DFT results

| compound | space group | theory | remark | mean electron effective mass [m_e] |
|---|---|---|---|---|
| MoWO6 | P-1 | BEEF-vdW | - | 0.90 |
| YSAt | P21/m | HLE16 | doubtful | 1.69 |
| AgAl2AsSe2 | I-4m2 | optB88-vdW | - | 0.12 |
| monoclinic YLaSe4 | C2/m | HSE06 hybrid DFT | - | 0.43 |
| triclinic HfTeSe2S2 | P-1 | TASK | doubtful | 0.34 |
| In6Te3Se2S | P1 | r2SCAN meta-GGA | - | 0.20 |
| orthorhombic MgAg2GeS2Se2 | Fmm2 | r2SCAN meta-GGA | - | 0.17 |
| rhombohedral In2YNaI6 | R3 | r²SCAN+rVV10 | - | 1.31 |